First-principles data

r2SCAN+rVV10 predicts that Zr3Te4 (R-3m) has an average volume per atom of 26.9 A^3/atom.
r²SCAN predicts that NaNb2O4 (F-43m) has an average volume per atom of 12.4 A^3/atom.
r2SCAN+rVV10 predicts that Li2PtAs2 (P21/c) has an average volume per atom of 16.9 A^3/atom.
r2SCAN+U gives FeMo2O4 (C2/m) an average volume per atom of 12.3 A^3/atom.